First-principles data

Cd1 Cu2 S4 Si1 [Pmn2_1, no. 31], Bi_Cd, 1 in 4 by optB86b-vdW => total spin magnetic moment of the cell 0.999 μB, maximum local spin moment 0.443 μB